Computed values

Task: estimate the r2SCAN meta-GGA result for a Zn atom (bonded to 4 O at 1.86 to 2.25 Å) in a-In–Ga–Zn–O with cation ratio In:Ga:Zn = 1:3:6 (quenched, defect-free, sample ID 8) (remark: such values missed their lab check; a learned potential made the glass; the sign means little, as η is near 1).
Answer: ⁶⁷Zn quadrupole coupling constant (C_Q) 34.3 MHz and ηQ 0.97

Task: estimate the ωB97M-V/SMD//B3LYP-D4 result for Hf–O bond cleavage in Hf(OH)₃-OHf(OH)₃ (a cluster model of HfO₂) by F⁻ in aqueous solution (3 additional explicit waters, etchant concentration 1 mol/L, via initial coordination of the entering group to the metal) (remark: this method missed its lab check; the metal has fewer neighbors than in many solids, so may react far more easily than its film; the metal may hold too few waters; ωB97M-V's barriers on metals are below measured ones; forms with a further bridge, which can be much lower, were left out).
Answer: free energy of activation ΔG_act (25 °C, max. rise from reactants or any prior minimum) 58.9 kJ mol⁻¹ and log10 of the Eyring rate constant per bond (s⁻¹) at 25 °C and 1 M etchant 2.5

Task: estimate the r2SCAN+rVV10 result for a shorted capacitor of wurtzite Al0.75Y0.25N (0001) between N-ended HfN(111) electrodes (8 cation planes thick, ordered alloy with zigzag chains of the rarer cation, rock-salt HfN strained to fit the film, abrupt single-domain model) (remark: not checked against measurements).
Answer: lower principal misfit strain in the electrode fitted to the film (+ tensile, − compressive) 0.8 % and maximum principal strain of the electrode matched to the film (tensile positive) 4.8 %

Task: estimate the HSE06//r2SCAN+rVV10 result for initially bare Cu2O(111), after adsorbing 2.4 HCl per nm² (1.24 nm² cell) (remark: a rebuilt layer, which a real surface needn't reach).
Answer: vacuum level shift relative to the unmodified surface, referenced to the electrostatic potential deep in the slab -0.15 eV